* a-SiO2 surface at a coverage of 4.1 OH/nm², band of the O-H stretch of hydrogen-bonded OH bonded to Si (the 2nd highest in wavenumber of 3 such; one mode per cell) at the reacting site after the step O-H* + SiMe3(NC4H8) → O-SiMe2(NC4H8)* + CH4, cell area 1.5 nm²: r2SCAN+rVV10 (remark: such values missed their lab check in r2SCAN+rVV10; one small patch, and a learned potential made the glass; the product may have lower forms) ω_harm 3343 cm⁻¹, ω_harm (D in place of H) 2439 cm⁻¹